We ran r2SCAN ΔSCF on r2SCAN+rVV10 geometries on an O atom (in C4H12NO3Si; bonded to 2 O) of the adsorbed product of the step O-SiH2(NEt2)* + O3 → O-SiH(NEt2)(OOOH)* (earlier: SiH2(NEt2)2 binds at O-H and loses NEt2 as HNEt2) on α-cristobalite SiO₂ (101) with silanol number αOH = 4.9 nm⁻² (single silanols) (coverage 0.61 per nm²) (remark: its lab check passed, but had no case like this; the product may have lower forms) and found that its initial-state part of the O 1s shift (relative to the substrate's own line) is 3.53 eV.